N diffusion along the (101̄3)[12̄10] symmetric tilt grain boundary in hcp Ru / RPBE (remark: the same calculation in r2SCAN missed its lab check) / substitutional N energy relative to the most stable N site there 1.40 eV / interstitial nitrogen energy relative to the most stable nitrogen state there 0.00 eV
N migration along a Σ3 [11̄0](111) symmetric tilt boundary of bcc-W / DFT (PBEsol) (remark: the same calculation in r2SCAN missed its lab check) / substitutional N energy relative to the most stable N site there 1.79 eV / interstitial nitrogen energy relative to the most stable nitrogen state there 0.00 eV
N diffusion in bulk fcc Au / r2SCAN meta-GGA (remark: this method missed its lab check) / substitutional N energy relative to the most stable N site there 0.34 eV / interstitial nitrogen energy relative to the most stable nitrogen state there 0.00 eV
N diffusion along the (101̄1)[12̄10] symmetric tilt grain boundary in hcp Ti / r2SCAN meta-GGA (remark: this method missed its lab check) / substitutional N energy relative to the most stable N site there 1.59 eV / interstitial nitrogen energy relative to the most stable nitrogen state there 0.00 eV